DFT results

- Cd4ZnS5 in I-4m2: TASK hole effective mass mh* harmonically averaged over directions 0.468 m0
- TlMgSbBr6 in P312, at 0.5 GPa: PBEsol hole effective mass mh* harmonically averaged over directions 1.650 m0